Simulation summary

Within optPBE-vdW, a neutral In-on-Ti antisite (site 2 of 3) in Ti5AuIn4 in P4/mmm (40-atom cell) is found to have a density of states within about 0.4 eV of the Fermi level of 0.907 states/eV per atom.
Within LDA, intermetallic ZrRhNiIn in F-43m, #216 is found to have a density of states within about 0.4 eV of the Fermi level of 0.793 states/eV per atom.
Within PBEsol, intermetallic Fe₄Pt₄Ni₅ in P-1, #2 is found to have a density of states within about 0.4 eV of the Fermi level of 0.911 states/eV per atom, a spin polarisation near the Fermi level of -47.06 % and a largest spin moment on one atom of 2.929 μB.
Within r2SCAN, a neutral vacant Ta site (Vac(Ta)) (next to 2 As and 4 P) in Nb₄Ta₂As₃P₃ in Imm2, #44 (48-atom host supercell) is found to have a density of states within about 0.4 eV of the Fermi level of 0.350 states/eV per atom.
Ag-site Cr (Cr(Ag)) in L12 InAg₃ (1 in every 24 substituted) was studied in PBEsol (remark: doubtful), where its density of states within about 0.4 eV of the Fermi level equals 0.339 states/eV per atom and its net spin moment of the cell equals 3.505 μB.
Within r²SCAN+SOC, neutral antisite Hf on the Sc sublattice (Hf(Sc)) in intermetallic ScHfPt₆ in P4/mmm, #123 (32-atom host supercell) is found to have a density of states within about 0.4 eV of the Fermi level of 0.401 states/eV per atom.
Neutral antisite Ru on the Mo sublattice (Ru(Mo)) (next to 8 Mo) in intermetallic Mo₈Ru in I4/mmm, #139 (27-atom host supercell) was studied in optB88-vdW, where its density of states within about 0.4 eV of the Fermi level equals 0.945 states/eV per atom.
Cu-site Ga (Ga(Cu)) in intermetallic Au₃Cu in Pm-3m, #221 (dopant: Ga, 12.5%) was studied in PBEsol, where its density of states within about 0.4 eV of the Fermi level equals 0.308 states/eV per atom.
Within BEEF-vdW, a neutral vacant Ag site (Vac(Ag)) (site 3 of 3) in intermetallic Ca₄Ag₃Bi₈ in P-4m2, #115 (30-atom host supercell) is found to have a density of states within about 0.4 eV of the Fermi level of 0.567 states/eV per atom.
Within PBEsol, a neutral vacant La site (Vac(La)) in Ir₄La₂GeAs₃ in P-4m2, #115 (30-atom host supercell) is found to have a density of states within about 0.4 eV of the Fermi level of 0.549 states/eV per atom.
C-site P (P(C)) in Sc₂ZrAlC (scandium zirconium aluminum carbide) in P4/mmm, #123 (1 in every 6 substituted) was studied in HSE06, where its density of states within about 0.4 eV of the Fermi level equals 0.340 states/eV per atom.
Within r2SCAN, neutral antisite Mo on the W sublattice (Mo(W)) in intermetallic VWMoRu in F-43m, #216 (32-atom host supercell) is found to have a density of states within about 0.4 eV of the Fermi level of 0.937 states/eV per atom.
Within r2SCAN, a neutral Mo vacancy (site 2 of 3) in Mo4NiCuAl10 in Pmmm (32-atom cell) is found to have a density of states within about 0.4 eV of the Fermi level of 0.352 states/eV per atom.
Sr3Si5 in P31m was studied in optB88-vdW, where its density of states within about 0.4 eV of the Fermi level equals 0.324 states/eV per atom.
NpOSe in P4/nmm, #129 was studied in HSE06 (remark: doubtful), where its density of states within about 0.4 eV of the Fermi level equals 0.540 states/eV per atom and its spin polarisation near the Fermi level equals 94.94 %.
Within PBEsol, Co substituting for Rh in Nb3Rh in Pm-3n (1 in 8) is found to have a density of states within about 0.4 eV of the Fermi level of 0.930 states/eV per atom.
Within PBEsol, Ti-site Zn (Zn(Ti)) in L12 Co₃Ti in Pm-3m, #221 (1 in every 8 substituted) is found to have a density of states within about 0.4 eV of the Fermi level of 1.238 states/eV per atom, a spin polarisation near the Fermi level of -52.88 %, a net spin moment of the cell of 23.16 μB and a largest spin moment on one atom of 1.189 μB.
Ta-site Sb (Sb(Ta)) in ZrTi₂TaN₄ (zirconium titanium tantalum nitride) in P2/m, #10 (1 in every 4 substituted) was studied in r²SCAN+D3(BJ), where its density of states within about 0.4 eV of the Fermi level equals 0.383 states/eV per atom.
intermetallic Y₄Pd₂Ag in R-3m, #166 was studied in HSE06, where its density of states within about 0.4 eV of the Fermi level equals 0.636 states/eV per atom.
Ba6RuPtPd8Au8 in P2 was studied in r2SCAN, where its density of states within about 0.4 eV of the Fermi level equals 0.392 states/eV per atom and its energy of mixing from Ba3PtPd4Au4 and Ba3RuPd4Au4 in the P2 structure equals -6.337 meV/atom.
Sc₃Te₄ (scandium telluride) in Pbam, #55 was studied in BLYP, where its density of states within about 0.4 eV of the Fermi level equals 0.448 states/eV per atom.
Nb-site Ta (Ta(Nb)) (site 8 of 8) in Nb₈As₃P₅ in Pmm2, #25 (dopant: Ta, 6.25%) was studied in r2SCAN, where its density of states within about 0.4 eV of the Fermi level equals 0.241 states/eV per atom.
Within r2SCAN, neutral antisite Pt on the Ru sublattice (Pt(Ru)) (next to 3 Rh and 9 Ru) in intermetallic Ru₃RhPt₂ in P3m1, #156 (54-atom host supercell) is found to have a density of states within about 0.4 eV of the Fermi level of 1.042 states/eV per atom.
Within HSE12s, Ge-site Sn (Sn(Ge)) (site 2 of 4) in Ta₅V₅Ge₆ (tantalum vanadium germanide) in Amm2, #38 (1 in every 12 substituted) is found to have a density of states within about 0.4 eV of the Fermi level of 0.413 states/eV per atom.
Pd-site Cd (Cd(Pd)) (15-fold site) in intermetallic CaPd₁₂ in P6/mmm, #191 (dopant: Cd, 2.78%) was studied in r2SCAN, where its density of states within about 0.4 eV of the Fermi level equals 1.253 states/eV per atom.
In the lab, V2O3 (R-3c) shows an ordered moment of 1.2 μB (for V). rhombohedral vanadium sesquioxide was studied in rMS-RPBEl, where its density of states within about 0.4 eV of the Fermi level equals 0.430 states/eV per atom, its spin polarisation near the Fermi level equals 98.18 % and its largest spin moment on one atom equals 1.912 μB.
Mo-site vanadium (site 4 of 5) in Ta₂WMo₅N₈ (tantalum tungsten molybdenum nitride) in P3m1, #156 (dopant: V, 20%) was studied in HSE12, where its density of states within about 0.4 eV of the Fermi level equals 0.246 states/eV per atom.
A neutral Pt vacancy (site 1 of 4) in HfMoPt4Si6 in Pm (24-atom cell) was studied in OFR2, where its density of states within about 0.4 eV of the Fermi level equals 0.304 states/eV per atom.
Hf-site Cu (Cu(Hf)) in hafnium triselenide in P2₁/m, #11 (1 in every 8 substituted) was studied in rVV10, where its density of states within about 0.4 eV of the Fermi level equals 0.297 states/eV per atom.
Within PBEsol, a neutral vacant Mg site (Vac(Mg)) in MgZr₄InC₂ (magnesium zirconium indium carbide) in P-6m2, #187 (32-atom host supercell) is found to have a density of states within about 0.4 eV of the Fermi level of 0.543 states/eV per atom.
Within PBEsol, Al-site Fe (Fe(Al)) (2-fold site) in intermetallic BaNi₂Al₉ in P6/mmm, #191 (1 in every 18 substituted) is found to have a density of states within about 0.4 eV of the Fermi level of 0.387 states/eV per atom, a spin polarisation near the Fermi level of -26.22 %, a net spin moment of the cell of 2.286 μB and a largest spin moment on one atom of 2.158 μB.
Within rev-vdW-DF2, P-site Sb (Sb(P)) in Nb₅Si₂P in Fmmm, #69 (1 in every 4 substituted) is found to have a density of states within about 0.4 eV of the Fermi level of 0.530 states/eV per atom.